1. zincblende BN, (Hᵢ + Hᵢ) complex, charge 0, atom: B with 2 H at 1.09 to 1.44 Å and 3 N at 1.54 Å, 1.1 Å from the defect: r²SCAN Bader charge of B (ground state) 2.04 e, change in the Bader charge of B (from the perfect crystal) -0.15 e